DFT results

Q: What does PBEsol give for Ta2W3Ti2 (R-3m)?
A: The formation energy is -0.01 eV/atom.

Task: estimate the MS0 result for SrHfF6 (R-3m).
Answer: formation energy -3.88 eV/atom